DFT results

AgIn [P-3m1, trigonal] (biaxially strained by +3% in the (0001) plane) was studied in r2SCAN+SOC (remark: doubtful: the k-mesh, or the interpolation on it, may be too coarse), where its density of states within about 0.2 eV of the Fermi level equals 0.336 states/eV per atom and its mean Fermi velocity equals 9.935 10⁵ m/s.

Within rev-vdW-DF2, SnWS<sub>3</sub>Se [P3m1, trigonal] is found to have a volume of 21.3 Å³ per atom.

Co<sub>2</sub>RhPt [P3m1, trigonal] was studied in MACE-MPA-0 (machine-learned potential), where its shear modulus (Hill average) equals 88.77 GPa, its Young's modulus (Hill average) equals 235.1 GPa, its elastic constant C11 equals 388.8 GPa, its elastic constant C12 equals 169.8 GPa, its elastic constant C13 equals 135.1 GPa and its elastic constant C33 equals 353.8 GPa.

Within DFT-PBE, Mg<sub>2</sub>ZnO<sub>3</sub> [P-6m2, hexagonal] (biaxially strained by -0.5% in the (0001) plane) is found to have a hole mass (harmonic mean over directions) of 1.739 m_e, an energy relative to the unstrained cell of 0.471 meV/atom and a mean in-plane stress, positive in tension of -1.155 GPa.

cadmium germanium nitride (CdGeN<sub>2</sub>) [R3m, rhombohedral] (biaxially strained by +2% in the (0001) plane) was studied in PET-OMAD-S (machine-learned potential), where its volume equals 13.8 Å³ per atom.

YSc<sub>4</sub>Al<sub>2</sub>N<sub>7</sub> [I4mm, tetragonal] was studied in DFT-PBE, where its volume equals 11.4 Å³ per atom.

D022 TaAl3 [I4/mmm] (on the lattice of MoAl3) was studied in RPBE, where its density of states within about 0.2 eV of the Fermi level equals 0.149 states/eV per atom.

Within rVV10, NbN [Fm-3m] (remark: without LO-TO splitting) is found to have a highest zone-center phonon frequency of 362 cm⁻¹.

Within DFT-PBE, magnesium orthosilicate (Mg<sub>2</sub>SiO<sub>4</sub>) [P-3m1, trigonal] (biaxially strained by -3% in the (10-10) plane) is found to have a theoretical smallest direct gap of 5.056 eV. In the lab, unstrained Mg2SiO4 (forsterite, Pnma) shows a band gap of 8.7 eV (300 K, normal-incidence specular reflectance).

Within MACE-MPA-0 (machine-learned potential), KLaHf<sub>2</sub>O<sub>6</sub> [Amm2, orthorhombic] is found to have a lowest optical phonon at the zone centre (negative if imaginary) of -30.93 cm⁻¹.

Within DFT-PBEsol, SnS [F-43m] is found to have a formation energy of -0.13 eV per atom. As measured, SnS (herzenbergite, Pnma) has a formation enthalpy of -24 kcal/mol, or -0.52 eV/atom.

Within DFT-PBEsol, MnPtAgSn [F-43m, cubic] (using the MnPtAgGe cell parameters) is found to have a net magnetic moment of 0.96 μB per atom.

Within rev-vdW-DF2, MgGe2SnTe5 [P3m1] is found to have a density of 6.002 g/cm³, a mean distance to the nearest neighbour of 2.935 Å, a lattice constant a of 4.257 Å, a lattice constant c of 16.32 Å and a mean distance from the Mg site to its 6 nearest neighbours of 2.957 Å.

Mg<sub>2</sub>AsCl [R3m, rhombohedral] (biaxially strained by -3% in the (0001) plane) was studied in PBE+D3, where its energy relative to the unstrained cell equals 12.50 meV/atom and its mean in-plane stress, positive in tension equals -2.693 GPa.

Within SevenNet-l3i5 (machine-learned potential), PbBeS2 [R-3m] (remark: without LO-TO splitting) is found to have a highest zone-center phonon frequency of 348 cm⁻¹.

TaNbCN [P3m1] (-1.2% biaxial strain in the (10-10) plane) was studied in DFT-PBEsol, where its lowest optical phonon at the zone centre (negative if imaginary) equals 93.38 cm⁻¹.

Sc<sub>3</sub>P<sub>2</sub> [P4/m, tetragonal] (biaxially strained by -1.5% in the (001) plane) was studied in DFT-r2SCAN, where its density of states within about 0.4 eV of the Fermi level equals 0.753 states/eV per atom.

WMoS2Se2 [Pm] was studied in PBE+D3(BJ), where its volume equals 18.5 Å³ per atom.

beta-zinc pyrovanadate was studied in DFT-HSE06, where its theoretical band gap equals 3.66 eV.

MoFeB [Fmmm] (+3% biaxial strain in the (001) plane) was studied in SevenNet-0 (machine-learned potential), where its energy relative to the unstrained cell equals 16.46 meV/atom and its mean in-plane stress, positive in tension equals 7.561 GPa.

Al2AsSb [P-4m2] (on the lattice of Ga2AsSb) was studied in PBE+D3(BJ), where its lowest optical phonon at the zone centre (negative if imaginary) equals 74.09 cm⁻¹.

Within DFT-PBEsol, GeSc<sub>2</sub>Se<sub>2</sub>Te<sub>2</sub> [I-4m2, tetragonal] (biaxially strained by -1.6% in the (001) plane) is found to have a volume of 24.7 Å³ per atom.

Within WC, CuMnP [P4/nmm, tetragonal] (remark: doubtful: it includes the strain energy of another functional's geometry) is found to have a formation energy of -0.29 eV per atom.

ScInN2 [R-3m] was studied in PET-MAD-S 1.6 (machine-learned potential), where its volume equals 11.9 Å³ per atom.

monoclinic indium monoselenide (biaxially strained by +2.25% in the (010) plane) was studied in PBE+D3(BJ), where its lowest optical phonon at the zone centre (negative if imaginary) equals 51.39 cm⁻¹.

Within HSE06@PBE, zircon (ZrSiO<sub>4</sub>) (biaxially strained by -0.75% in the (001) plane) is found to have a theoretical smallest direct gap of 7.320 eV.

Within DFT-r2SCAN, Ti9Nb [P-6m2] (-1.5% uniaxial strain along [0001]) is found to have a mean transverse strain of 0.431 %.

ordered W<sub>0.25</sub>Mo<sub>0.75</sub> [P2/m, monoclinic] (+1.5% [100] uniaxial strain) was studied in SCAN, where its density of states within about 0.2 eV of the Fermi level equals 0.513 states/eV per atom and its mean Fermi velocity equals 7.840 10⁵ m/s.

Within DFT-PBEsol, a two-dimensional (2D) nanosheet of In<sub>2</sub>SbAsSe<sub>3</sub>Te<sub>3</sub> (using the Bi<sub>2</sub>SbAsSe<sub>3</sub>Te<sub>3</sub> cell parameters) is found to have an electron affinity of 5.07 eV.

A two-dimensional (2D) nanosheet of Zn<sub>2</sub>PBr was studied in PBE+D3(BJ) (remark: doubtful), where its ionization potential equals 4.09 eV.

ordered Ge<sub>0.2</sub>Si<sub>0.8</sub>C [P3m1, trigonal] was studied in PET-OMAD-S (machine-learned potential), where its elastic constant C44 equals 143.6 GPa.

Within DFT-PBEsol, tungsten trioxide (WO<sub>3</sub>) [Pm-3m, cubic] (biaxially strained by +0.75% in the (001) plane) is found to have a density of 6.945 g/cm³, a mean distance to the nearest neighbour of 1.904 Å, a shortest distance from O to its first shell of neighbours of 1.896 Å, a longest distance from O to its first shell of neighbours of 1.912 Å and a strain normal to the (001) plane of -0.104 %. Experimentally, unstrained WO3 (P21/c) has a density of 7.27 g/cm³.